Relaxed structures from a DFT study of interstitial H near the interface of SiO2 on Si0.5Ge0.5(001) strained to Si

They can include metastable forms and reference structures, such as a clean host or a free molecule. Learned potentials proposed many of the starting structures, and made any amorphous part.

A periodic cell (Ge44H7O69Si89, charge +1), relaxed in r2SCAN:
209
Lattice="10.8886 0 0 0 10.8886 0 0.5626 0.159 30.5215" pbc="T T T"
O 8.365 2.647 0.23
Si 4.398 4.111 0.645
Si 1.682 7.062 0.556
Si 3.92 9.301 0.582
Si 1.309 1.23 0.704
Si 7.491 7.324 0.748
Si 9.123 9.081 0.747
Si 7.277 1.524 0.769
Si 9.428 3.764 0.832
Si 2.802 5.387 1.854
Ge 0.14 8.215 1.947
Ge 5.597 8.203 1.914
Si 8.299 5.473 1.992
Si 2.796 10.847 1.984
Ge 5.714 2.769 2.061
Si 8.275 10.804 2.118
Ge 0.091 2.619 2.167
Ge 4.192 6.754 3.305
Ge 4.208 1.354 3.355
Si 1.521 4.074 3.381
Ge 9.709 6.768 3.416
Si 1.483 9.533 3.426
Si 7.011 4.144 3.475
Si 6.857 9.538 3.466
Ge 9.613 1.25 3.56
Si 2.866 8.161 4.745
Si 2.877 2.749 4.773
Ge 0.165 5.381 4.849
Ge 5.548 5.421 4.831
Si 8.294 8.177 4.775
Si 8.313 2.75 4.856
Ge 0.14 10.795 4.926
Ge 5.524 10.877 4.872
Ge 1.543 1.371 6.22
Ge 6.955 1.38 6.247
Si 4.183 4.067 6.229
Ge 1.56 6.802 6.216
Ge 6.97 6.813 6.217
Si 4.148 9.494 6.222
Si 9.658 4.052 6.258
Si 9.6 9.468 6.262
Si 2.864 5.407 7.64
Si 8.295 5.397 7.617
Ge 5.573 8.199 7.634
Ge 11.027 8.158 7.639
Si 2.834 10.844 7.626
Si 8.284 10.852 7.641
Ge 0.155 2.729 7.666
Ge 5.576 2.761 7.655
Ge 4.175 1.347 9.017
Ge 9.642 6.755 9.033
Si 1.502 9.519 9.045
Ge 9.629 1.335 9.065
Si 1.542 4.07 9.055
Si 6.978 4.086 9.057
Ge 4.2 6.793 9.059
Si 6.944 9.538 9.054
Si 2.883 2.735 10.449
Si 2.851 8.2 10.448
Si 8.296 8.161 10.396
Ge 5.549 10.884 10.449
Si 8.302 2.746 10.47
Ge 5.601 5.408 10.476
Ge 11.029 5.373 10.455
Ge 11.02 10.834 10.481
Ge 1.537 6.772 11.844
Si 9.592 9.472 11.821
Ge 1.557 1.351 11.859
Ge 6.911 1.397 11.876
Si 4.219 4.061 11.871
Si 9.659 4.057 11.886
Ge 7.003 6.808 11.873
Si 4.166 9.563 11.857
Ge 10.957 8.108 13.212
Ge 5.585 8.241 13.205
Si 8.217 10.801 13.176
Ge 11.067 2.723 13.271
Si 2.908 5.407 13.255
Si 8.34 5.409 13.29
Si 2.863 10.881 13.326
Ge 5.561 2.786 13.379
Ge 9.6 1.242 14.508
Ge 4.266 6.844 14.626
Si 1.456 9.435 14.557
Si 1.592 4.074 14.66
Si 7.02 4.142 14.748
Si 6.913 9.538 14.678
Ge 4.173 1.386 14.83
Ge 9.643 6.771 14.766
Si 10.936 10.716 15.863
Si 8.373 2.652 15.975
Si 2.801 8.159 15.971
Ge 11.13 5.38 16.105
Ge 5.816 5.707 16.123
Si 8.275 8.239 16.081
Si 3.029 2.992 16.221
Ge 5.614 10.878 16.193
O 1.091 0.882 16.562
Si 10.085 3.596 17.254
Si 7.317 1.159 17.433
Si 4.238 4.598 17.367
Si 1.835 6.576 17.406
Si 3.972 9.587 17.373
Si 9.447 9.753 17.38
Si 0.816 1.99 17.712
O 2.307 2.646 17.713
Ge 6.949 7.189 17.768
O 3.074 5.63 17.924
O 8.416 10.924 17.928
H 3.056 10.537 18.065
O 5.025 3.967 18.649
H 9.67 3.982 18.615
O 6.819 2.002 18.745
O 1.132 7.213 18.734
O 10.011 8.968 18.713
Si 5.347 8.552 18.904
O 0.355 1.178 19.04
Si 6.346 3.411 19.386
O 7.571 4.481 19.403
O 9.617 6.42 19.482
Si 10.658 7.676 19.459
Si 8.03 6.036 19.628
O 5.928 9.867 19.732
O 4.811 7.526 20.087
Si 10.959 1.24 20.622
O 5.898 3.143 20.906
O 9.369 1.192 20.995
O 11.066 8.146 20.961
O 0.709 2.62 21.14
O 7.735 6.342 21.214
Si 5.653 10.44 21.224
O 4.675 0.832 21.308
O 0.733 10.791 21.279
O 3.297 3.022 21.512
Si 4.751 2.388 21.746
Si 4.608 7.704 21.686
O 7.064 10.912 21.83
O 1.616 4.994 21.898
Si 10.955 9.453 21.904
Si 1.808 3.37 22.041
O 3.078 7.303 22.041
Si 8.615 0.274 22.106
O 4.947 9.245 22.075
O 9.377 9.734 22.169
O 5.577 6.749 22.563
Si 7.075 6.152 22.677
Si 2.346 6.096 22.821
O 7.032 4.603 23.174
O 5.224 2.59 23.291
O 0.79 9.179 23.326
O 8.729 0.998 23.544
O 1.537 2.842 23.545
O 3.488 5.284 23.64
O 7.878 7 23.813
O 1.333 6.69 23.936
Si 6.233 3.551 24.118
H 2.003 3.242 24.285
Si 0.721 8.071 24.484
Si 8.081 1.228 24.991
O 7.215 2.595 24.979
O 10.112 7.817 24.977
O 5.374 4.43 25.188
Si 3.925 5.12 25.166
Si 8.635 7.238 25.216
O 7.158 10.82 25.404
O 2.769 4.185 25.815
O 1.582 8.595 25.77
O 3.987 6.578 25.905
O 9.316 1.41 26.024
O 8.722 5.821 26.013
O 7.89 8.354 26.142
O 5.384 8.859 26.258
Si 6.872 9.579 26.405
H 2.974 10.591 26.507
O 0.789 2.632 26.644
Si 4.634 7.608 26.938
Si 2.142 9.484 26.965
Si 10.171 2.216 27.122
Si 2.053 3.526 27.106
O 9.402 3.607 27.456
Si 9.002 5.18 27.473
O 3.151 2.59 27.83
O 3.285 8.374 27.75
O 5.303 4.16 27.922
O 6.934 10.175 27.911
O 1.636 4.736 28.08
O 5.466 6.831 28.064
O 1.076 9.928 28.062
O 5.418 1.458 28.233
O 10.218 6.031 28.157
O 7.644 5.325 28.335
O 10.356 1.174 28.361
Si 4.594 2.818 28.521
Si 6.072 5.41 28.628
H 3.31 8.358 28.772
Si 6.174 0.232 28.987
Si 0.592 5.509 29.038
Si 10.992 10.765 29.094
O 1.432 6.715 29.725
O 9.893 9.735 29.681
O 5.073 10.194 29.75
H 7.77 7.262 29.832
O 7.241 0.886 29.99
O 4.443 3.116 30.103
O 10.902 4.472 30.113
H 2.438 2.278 30.212
O 5.788 5.356 30.22
O 0.964 0.31 30.374
O 3.392 8.317 30.438

A periodic cell (Ge44H7O69Si89, net moment 1 μB), relaxed in r2SCAN:
209
Lattice="10.8886 0 0 0 10.8886 0 0.5626 0.159 30.5215" pbc="T T T"
O 2.836 8.238 0.085
O 8.372 2.667 0.264
Si 3.937 9.35 0.602
Si 1.319 1.241 0.702
Si 4.44 4.132 0.661
Si 7.502 7.337 0.746
Si 9.171 9.056 0.726
Si 7.303 1.518 0.76
Si 9.432 3.798 0.832
Si 2.815 5.419 1.872
Ge 5.624 8.241 1.917
Si 8.3 5.495 2.007
Ge 0.139 8.166 1.981
Si 2.802 10.872 2
Ge 5.737 2.754 2.074
Si 8.319 10.793 2.11
Ge 0.111 2.654 2.151
Ge 4.212 6.787 3.298
Ge 4.201 1.378 3.367
Si 1.524 4.104 3.38
Ge 9.682 6.8 3.45
Si 1.488 9.524 3.408
Ge 9.633 1.277 3.541
Si 7.018 4.151 3.478
Si 6.885 9.552 3.471
Si 2.88 8.181 4.746
Si 2.877 2.776 4.782
Ge 5.549 5.436 4.824
Si 8.277 8.191 4.817
Si 8.329 2.763 4.857
Ge 0.158 5.402 4.852
Ge 0.144 10.804 4.912
Ge 5.532 10.895 4.866
Ge 1.544 1.38 6.216
Ge 6.965 1.391 6.242
Si 4.188 4.087 6.231
Ge 1.568 6.816 6.209
Ge 6.956 6.817 6.238
Si 4.159 9.51 6.223
Si 9.668 4.064 6.263
Si 9.608 9.488 6.266
Ge 5.584 2.775 7.65
Si 2.865 5.422 7.642
Si 8.299 5.406 7.622
Ge 0.15 8.172 7.636
Ge 5.566 8.21 7.646
Si 2.841 10.859 7.624
Si 8.289 10.867 7.645
Ge 0.16 2.737 7.669
Ge 4.182 1.361 9.013
Ge 9.65 6.769 9.029
Si 1.51 9.531 9.043
Ge 9.632 1.348 9.069
Si 1.547 4.079 9.055
Si 6.982 4.094 9.06
Ge 4.195 6.806 9.068
Si 6.948 9.547 9.054
Si 2.889 2.746 10.448
Si 8.301 8.17 10.395
Ge 5.552 10.894 10.448
Si 8.304 2.756 10.474
Ge 5.602 5.418 10.474
Ge 11.033 5.384 10.453
Si 2.849 8.211 10.455
Ge 11.024 10.842 10.478
Ge 1.537 6.781 11.848
Si 9.596 9.48 11.819
Ge 1.562 1.358 11.854
Ge 6.914 1.404 11.877
Si 4.223 4.071 11.87
Si 9.663 4.068 11.884
Ge 7.008 6.815 11.869
Si 4.17 9.573 11.856
Ge 10.957 8.115 13.213
Ge 5.588 8.247 13.2
Si 8.22 10.806 13.175
Ge 11.07 2.729 13.265
Si 2.91 5.415 13.255
Si 8.343 5.417 13.288
Si 2.866 10.889 13.323
Ge 5.564 2.795 13.377
Ge 9.606 1.248 14.505
Ge 4.271 6.851 14.623
Si 1.459 9.443 14.555
Si 1.593 4.077 14.654
Si 7.024 4.148 14.746
Si 6.916 9.54 14.674
Ge 4.175 1.394 14.825
Ge 9.643 6.777 14.766
Si 10.938 10.72 15.863
Si 8.378 2.658 15.97
Si 2.804 8.167 15.965
Ge 11.131 5.382 16.097
Ge 5.82 5.712 16.12
Si 8.268 8.237 16.083
Si 3.028 2.996 16.216
Ge 5.619 10.886 16.182
O 1.088 0.885 16.569
Si 10.087 3.6 17.253
Si 7.32 1.163 17.425
Si 4.239 4.6 17.357
Si 1.836 6.579 17.394
Si 3.977 9.599 17.36
Si 9.445 9.751 17.373
Si 0.817 1.995 17.72
O 2.308 2.651 17.708
Ge 6.947 7.184 17.775
O 3.075 5.633 17.909
O 8.418 10.928 17.918
H 3.061 10.551 18.05
O 5.022 3.968 18.638
H 9.663 3.99 18.609
O 6.817 2.004 18.731
O 1.125 7.209 18.716
O 10.008 8.961 18.701
Si 5.338 8.551 18.891
O 0.362 1.191 19.049
Si 6.336 3.405 19.386
O 7.56 4.477 19.408
Si 10.652 7.666 19.448
O 9.61 6.411 19.461
Si 8.026 6.029 19.645
O 5.943 9.846 19.727
O 4.756 7.527 20.044
Si 10.957 1.224 20.634
O 5.877 3.12 20.893
O 11.061 8.127 20.943
O 9.362 1.167 20.98
O 0.703 2.594 21.179
O 7.757 6.33 21.232
Si 5.657 10.409 21.225
O 4.674 0.798 21.29
O 0.729 10.764 21.263
O 3.29 2.98 21.528
Si 4.747 2.35 21.748
Si 4.574 7.672 21.653
O 7.062 10.889 21.834
O 1.613 4.962 21.928
Si 10.953 9.426 21.9
O 3.052 7.269 22.02
Si 8.618 0.25 22.104
Si 1.809 3.342 22.08
O 4.946 9.203 22.055
O 9.372 9.706 22.143
O 5.537 6.677 22.474
Si 7.038 6.122 22.675
Si 2.354 6.068 22.849
O 7.016 4.568 23.151
O 5.251 2.528 23.28
O 0.793 9.145 23.305
O 8.762 0.977 23.531
O 1.552 2.81 23.581
O 3.504 5.248 23.641
O 7.738 6.998 23.845
O 1.363 6.679 23.962
Si 6.242 3.507 24.113
H 2 3.221 24.328
Si 0.686 8.048 24.484
O 10.047 7.723 24.809
Si 8.124 1.209 24.989
O 7.253 2.573 24.957
O 5.371 4.354 25.184
Si 3.952 5.113 25.178
Si 8.586 7.218 25.205
O 7.211 10.806 25.397
O 2.774 4.207 25.837
O 1.399 8.608 25.805
O 4.084 6.564 25.864
O 9.362 1.412 26.008
O 8.671 5.792 25.988
O 7.962 8.369 26.171
O 5.447 8.848 26.201
Si 6.896 9.568 26.406
H 2.873 10.588 26.37
O 0.791 2.677 26.668
Si 4.591 7.669 26.933
Si 2.183 9.432 26.952
Si 10.184 2.219 27.134
Si 2.047 3.578 27.136
O 9.378 3.596 27.452
Si 8.962 5.168 27.454
O 3.289 8.395 27.583
O 3.131 2.643 27.884
O 5.266 4.214 27.938
O 6.928 10.205 27.903
O 5.509 6.883 28.027
O 1.606 4.799 28.09
O 10.165 6.05 28.117
O 1.135 9.962 28.068
O 5.424 1.509 28.242
O 7.626 5.313 28.337
O 10.367 1.175 28.368
Si 4.589 2.861 28.54
Si 6.053 5.47 28.622
Si 6.185 0.272 28.977
Si 11.418 5.564 29.022
Si 11.04 10.759 29.076
H 3.581 6.192 29.442
O 9.935 9.726 29.676
O 1.269 6.791 29.785
H 7.767 7.256 29.837
O 5.113 10.272 29.806
O 7.283 0.93 29.956
O 4.461 3.142 30.132
O 10.849 4.493 30.077
H 2.465 2.282 30.217
O 5.84 5.367 30.237
O 0.943 0.34 30.4
Si 2.779 6.884 30.468

A periodic cell (Ge44H7O69Si89, net moment 1 μB), relaxed in r2SCAN:
209
Lattice="10.8886 0 0 0 10.8886 0 0.5626 0.159 30.5215" pbc="T T T"
O 8.372 2.662 0.222
Si 4.391 4.123 0.638
Si 1.62 7.029 0.639
Si 1.314 1.26 0.71
Si 9.105 9.11 0.736
Si 3.981 9.379 0.67
Si 7.277 1.55 0.768
Si 9.43 3.768 0.849
Si 7.498 7.346 0.755
Si 2.796 5.375 1.863
Ge 5.619 8.21 1.939
Si 8.302 5.483 1.986
Ge 0.106 8.26 1.967
Si 2.789 10.891 2.007
Ge 5.721 2.8 2.057
Si 8.261 10.816 2.108
Ge 0.081 2.616 2.183
Ge 4.188 6.759 3.299
Ge 4.22 1.387 3.364
Si 1.522 4.064 3.389
Ge 9.697 6.78 3.424
Si 1.494 9.541 3.426
Si 7.028 4.155 3.477
Si 6.878 9.545 3.481
Ge 9.597 1.249 3.57
Si 2.87 8.168 4.731
Si 2.881 2.759 4.787
Ge 0.167 5.385 4.845
Ge 5.557 5.42 4.83
Si 8.298 8.184 4.788
Si 8.312 2.762 4.855
Ge 0.137 10.794 4.925
Ge 5.528 10.883 4.871
Ge 1.546 1.371 6.222
Ge 6.96 1.386 6.248
Si 4.192 4.072 6.239
Ge 1.568 6.807 6.21
Ge 6.975 6.814 6.224
Si 4.147 9.496 6.217
Si 9.659 4.057 6.256
Si 9.604 9.469 6.271
Si 2.866 5.41 7.637
Si 8.296 5.397 7.615
Ge 0.145 8.158 7.637
Ge 5.573 8.204 7.628
Si 2.834 10.839 7.624
Si 8.285 10.852 7.638
Ge 0.156 2.733 7.66
Ge 5.579 2.763 7.656
Ge 4.177 1.344 9.012
Si 1.546 4.07 9.049
Ge 9.646 6.754 9.028
Si 1.508 9.516 9.043
Si 6.947 9.538 9.049
Ge 9.63 1.338 9.06
Si 6.983 4.084 9.056
Ge 4.201 6.798 9.054
Si 2.885 2.734 10.442
Ge 11.033 5.372 10.45
Si 2.854 8.2 10.447
Si 8.298 8.161 10.39
Ge 5.549 10.879 10.445
Si 8.304 2.746 10.468
Ge 5.602 5.408 10.468
Ge 11.021 10.832 10.473
Ge 1.541 6.769 11.842
Si 9.594 9.47 11.816
Ge 1.56 1.348 11.852
Ge 6.913 1.393 11.871
Si 4.221 4.06 11.865
Si 9.663 4.056 11.882
Ge 7.006 6.807 11.866
Si 4.168 9.561 11.857
Ge 10.959 8.107 13.207
Ge 5.587 8.237 13.201
Si 8.219 10.796 13.172
Ge 11.07 2.72 13.265
Si 2.91 5.403 13.253
Si 8.341 5.407 13.284
Si 2.864 10.879 13.322
Ge 5.562 2.785 13.372
Ge 9.604 1.238 14.502
Ge 4.269 6.84 14.623
Si 1.457 9.433 14.554
Si 1.593 4.069 14.655
Si 7.021 4.139 14.742
Si 6.914 9.534 14.674
Ge 4.173 1.386 14.824
Ge 9.644 6.77 14.76
Si 10.935 10.712 15.86
Si 8.375 2.649 15.967
Si 2.803 8.157 15.967
Ge 11.13 5.378 16.097
Ge 5.818 5.702 16.121
Si 8.272 8.232 16.079
Si 3.027 2.989 16.218
Ge 5.616 10.878 16.185
O 1.086 0.876 16.569
Si 10.083 3.596 17.247
Si 7.318 1.158 17.426
Si 4.237 4.594 17.362
Si 1.834 6.572 17.399
Si 3.976 9.586 17.366
Si 9.444 9.747 17.374
Si 0.811 1.99 17.713
O 2.304 2.643 17.711
Ge 6.95 7.181 17.771
O 3.073 5.626 17.919
O 8.415 10.921 17.923
H 3.06 10.535 18.06
O 5.022 3.965 18.647
H 9.661 3.983 18.605
O 6.821 2.002 18.737
O 1.127 7.206 18.726
O 10.007 8.96 18.706
Si 5.347 8.547 18.897
O 11.236 1.186 19.043
Si 6.34 3.404 19.387
O 7.564 4.478 19.416
O 9.613 6.412 19.477
Si 10.653 7.668 19.453
Si 8.027 6.032 19.643
O 5.936 9.854 19.731
O 4.794 7.521 20.068
Si 10.952 1.233 20.627
O 5.887 3.122 20.9
O 9.363 1.181 20.997
O 11.061 8.138 20.951
O 0.703 2.607 21.157
O 7.749 6.337 21.232
Si 5.656 10.42 21.226
O 4.674 0.809 21.304
O 0.73 10.779 21.266
O 3.29 2.994 21.514
Si 4.746 2.365 21.748
Si 4.595 7.683 21.671
O 7.064 10.894 21.835
O 1.615 4.979 21.895
Si 10.956 9.441 21.902
O 3.066 7.286 22.023
Si 8.615 0.262 22.115
Si 1.807 3.358 22.054
O 4.949 9.219 22.067
O 9.379 9.723 22.166
O 5.558 6.709 22.525
Si 7.058 6.132 22.684
Si 2.344 6.082 22.824
O 7.026 4.576 23.159
O 5.228 2.561 23.287
O 0.803 9.166 23.31
O 8.735 0.988 23.548
O 1.541 2.837 23.559
O 3.486 5.264 23.63
O 7.805 6.984 23.849
O 1.333 6.682 23.93
Si 6.229 3.531 24.116
H 1.999 3.244 24.301
Si 0.709 8.063 24.48
O 10.077 7.787 24.882
Si 8.095 1.222 25.003
O 7.218 2.583 24.975
O 5.369 4.41 25.177
Si 3.932 5.133 25.165
Si 8.618 7.231 25.224
O 7.186 10.815 25.422
O 2.772 4.205 25.821
O 1.501 8.588 25.781
O 4.017 6.59 25.864
O 9.332 1.432 26.023
O 8.732 5.819 26.026
O 7.933 8.363 26.169
O 5.42 8.848 26.224
Si 6.881 9.567 26.418
H 2.911 10.589 26.42
O 0.782 2.68 26.647
Si 4.572 7.66 26.937
Si 2.186 9.439 26.963
Si 10.178 2.232 27.136
Si 2.053 3.558 27.116
O 9.387 3.61 27.482
Si 8.989 5.186 27.496
O 3.294 8.407 27.677
O 3.139 2.613 27.844
O 5.297 4.166 27.916
O 6.925 10.175 27.925
O 5.437 6.845 28.04
O 1.638 4.771 28.09
O 1.109 9.934 28.057
O 5.402 1.456 28.226
O 10.203 6.033 28.19
O 7.622 5.342 28.338
O 10.382 1.183 28.36
Si 4.592 2.824 28.518
Si 6.042 5.442 28.611
Si 6.174 0.246 28.991
Si 0.588 5.519 29.061
Si 11.038 10.768 29.076
H 3.358 8.377 29.436
O 9.926 9.755 29.68
O 1.415 6.724 29.772
O 5.089 10.218 29.797
H 7.734 7.265 29.852
O 7.239 0.927 29.978
O 4.462 3.11 30.104
O 10.918 4.469 30.133
H 2.442 2.338 30.245
O 5.752 5.381 30.206
O 1.003 0.332 30.361
O 3.39 8.338 30.434

A periodic cell (Ge44H7O69Si89, charge -1), relaxed in r2SCAN:
209
Lattice="10.8886 0 0 0 10.8886 0 0.5626 0.159 30.5215" pbc="T T T"
O 2.651 8.332 0.07
O 8.353 2.645 0.289
Si 4.45 4.084 0.605
H 4.686 6.864 0.63
Si 1.657 7.114 0.57
Si 3.844 9.376 0.561
Si 1.323 1.295 0.747
Si 7.584 7.347 0.704
Si 7.265 1.511 0.808
Si 9.16 9.127 0.781
Si 9.416 3.777 0.862
Ge 5.436 7.949 1.571
Si 2.852 5.425 1.799
Si 2.816 0.03 2.024
Si 8.316 5.515 2.017
Ge 0.133 8.219 2.007
Ge 5.713 2.776 2.095
Ge 0.079 2.649 2.208
Si 8.224 10.779 2.171
Si 1.568 4.117 3.349
Ge 4.177 6.798 3.333
Ge 4.229 1.376 3.411
Si 6.785 9.416 3.42
Si 1.497 9.567 3.44
Si 7.007 4.182 3.486
Ge 9.704 6.797 3.472
Ge 9.582 1.262 3.562
Si 2.889 2.79 4.786
Ge 0.201 5.402 4.847
Ge 5.548 5.471 4.842
Si 2.882 8.207 4.779
Si 8.289 8.227 4.794
Si 8.311 2.779 4.868
Ge 0.134 10.823 4.927
Ge 5.579 10.855 4.858
Ge 1.547 1.4 6.218
Ge 6.95 1.398 6.25
Si 4.196 4.105 6.241
Ge 1.57 6.834 6.229
Ge 6.987 6.844 6.23
Si 4.168 9.54 6.238
Si 9.677 4.083 6.255
Si 9.613 9.486 6.276
Si 2.873 5.439 7.65
Si 8.311 5.425 7.621
Ge 5.581 8.224 7.641
Si 2.845 10.881 7.632
Si 8.293 10.878 7.641
Ge 0.162 2.755 7.668
Ge 5.587 2.791 7.66
Ge 0.154 8.187 7.654
Ge 4.182 1.382 9.023
Ge 9.653 6.783 9.039
Ge 9.637 1.359 9.066
Si 1.55 4.095 9.057
Si 6.994 4.11 9.06
Ge 4.211 6.822 9.068
Si 1.522 9.545 9.052
Si 6.953 9.562 9.056
Si 8.303 8.185 10.4
Ge 5.554 10.907 10.448
Si 2.891 2.764 10.454
Si 8.311 2.767 10.474
Ge 5.613 5.432 10.475
Ge 11.037 5.397 10.457
Si 2.864 8.226 10.457
Ge 11.03 10.856 10.479
Ge 1.547 6.794 11.846
Si 9.601 9.496 11.821
Ge 1.566 1.371 11.858
Ge 6.919 1.415 11.876
Si 4.229 4.088 11.872
Si 9.669 4.079 11.886
Ge 7.012 6.83 11.873
Si 4.178 9.586 11.862
Ge 10.964 8.13 13.21
Ge 5.595 8.261 13.207
Si 8.224 10.819 13.18
Ge 11.075 2.741 13.268
Si 2.918 5.429 13.257
Si 8.347 5.428 13.289
Si 2.87 10.902 13.326
Ge 5.567 2.806 13.376
Ge 9.611 1.26 14.508
Ge 4.277 6.865 14.628
Si 1.463 9.455 14.557
Si 1.6 4.088 14.654
Si 7.027 4.157 14.744
Si 6.921 9.552 14.68
Ge 4.179 1.406 14.828
Ge 9.649 6.792 14.761
Si 10.941 10.73 15.865
Si 8.379 2.668 15.971
Si 2.809 8.18 15.968
Ge 11.137 5.398 16.092
Ge 5.825 5.719 16.121
Si 8.274 8.247 16.086
Si 3.03 3.007 16.219
Ge 5.622 10.897 16.188
O 1.092 0.891 16.58
Si 10.087 3.62 17.244
Si 7.324 1.171 17.426
Si 4.244 4.609 17.357
Si 1.843 6.587 17.39
Si 3.984 9.605 17.368
Si 9.449 9.76 17.374
Si 0.812 2.015 17.713
O 2.306 2.666 17.714
Ge 6.955 7.187 17.776
O 3.081 5.643 17.914
O 8.422 10.936 17.925
H 3.073 10.552 18.072
O 5.026 3.976 18.642
H 9.672 4.005 18.605
O 6.821 2.009 18.738
O 1.13 7.214 18.714
O 10.012 8.97 18.704
Si 5.346 8.547 18.892
O 11.224 1.223 19.043
Si 6.338 3.41 19.387
O 7.564 4.48 19.417
Si 10.658 7.674 19.445
O 9.616 6.419 19.469
Si 8.032 6.034 19.648
O 5.951 9.84 19.733
O 4.767 7.522 20.049
Si 10.952 1.244 20.63
O 5.876 3.119 20.894
O 11.08 8.135 20.937
O 9.366 1.182 21.01
O 0.705 2.609 21.178
O 7.767 6.327 21.238
Si 5.669 10.399 21.232
O 0.741 10.781 21.232
O 4.686 0.788 21.297
O 3.292 2.97 21.533
Si 4.587 7.66 21.657
Si 4.752 2.344 21.75
O 7.077 10.874 21.838
O 1.619 4.968 21.923
Si 10.983 9.443 21.884
O 3.063 7.269 22.025
Si 8.629 0.244 22.122
Si 1.814 3.349 22.082
O 4.965 9.19 22.064
O 9.403 9.712 22.144
O 5.543 6.653 22.474
Si 7.048 6.107 22.68
Si 2.349 6.075 22.853
O 7.04 4.548 23.15
O 5.258 2.519 23.279
O 0.861 9.179 23.272
O 8.751 0.947 23.561
O 1.548 2.82 23.581
O 3.486 5.247 23.65
O 1.345 6.699 23.946
O 7.738 6.987 23.851
Si 6.253 3.494 24.114
H 1.989 3.226 24.335
Si 0.701 8.092 24.456
O 10.036 7.837 24.721
Si 8.116 1.181 25.022
O 7.245 2.548 24.967
O 5.381 4.364 25.16
Si 3.952 5.105 25.184
Si 8.63 7.235 25.181
O 7.212 10.775 25.447
O 2.787 4.185 25.842
O 1.399 8.63 25.787
O 8.848 5.805 25.922
O 4.079 6.557 25.862
O 9.362 1.393 26.026
O 7.978 8.333 26.189
O 5.465 8.802 26.262
H 2.882 10.586 26.39
Si 6.912 9.529 26.459
O 0.807 2.649 26.641
Si 4.566 7.638 26.97
Si 2.176 9.434 26.961
Si 10.202 2.211 27.133
Si 2.074 3.523 27.138
O 9.406 3.597 27.425
Si 9.037 5.179 27.408
O 3.261 8.377 27.579
O 3.158 2.559 27.841
O 5.273 4.154 27.861
O 6.958 10.151 27.958
O 1.653 4.714 28.133
O 10.241 6.013 28.125
O 5.407 6.808 28.088
O 1.109 9.963 28.054
O 5.483 1.471 28.167
O 7.63 5.362 28.158
O 10.386 1.197 28.383
Si 4.621 2.799 28.491
Si 6.076 5.397 28.556
Si 6.169 0.242 28.99
Si 0.587 5.508 29.06
Si 11.068 10.786 29.097
O 9.961 9.784 29.726
O 5.006 10.29 29.74
O 1.38 6.716 29.775
H 8.037 7.15 29.788
O 7.22 0.905 30.012
O 4.494 3.065 30.08
O 10.85 4.465 30.106
O 5.981 5.163 30.15
H 2.453 2.403 30.31
O 1.038 0.377 30.366
